Computed values

* Sc$_{3}$Ag$_{2}$Zn (No. 123): MACE-MPA-0 (machine-learned potential) lowest zone-center optical phonon frequency (negative if imaginary) 76.92 cm⁻¹
* NbNiAg (P63/mmc): DFT-PBEsol formation energy per atom 0.1 eV per atom
* WF5 (C2/c), +1.2% biaxial strain in the (001) plane: r2SCAN+rVV10 cell volume per atom 13 A^3/atom
* NiCuC4N4 (Cmcm): HSE06+D3(BJ) net spin moment 0.1 μB per atom
* ZnSc$_{2}$ZrN$_{4}$ (No. 82): PET-MAD-S 1.6 (machine-learned potential) lowest zone-center optical phonon frequency (negative if imaginary) 167.4 cm⁻¹
* HfPtS2Se2 (C2/m): r2SCAN+rVV10 (remark: without LO-TO splitting) ω$_{max}$(Γ) 315 cm⁻¹
* Ca$_{4}$GaSn (No. 123): PBEsol+SOC calculated energy band gap 0.0 eV
* NaAlTe$_{2}$ (No. 115): DFT-HSE06 ρ 3.707 g/cm3, average nearest-neighbour interatomic distance 2.745 Å, lattice constant a 4.280 Å, lattice parameter c 7.463 Å, mean bond length between the Al site and its 4 nearest neighbours 2.640 Å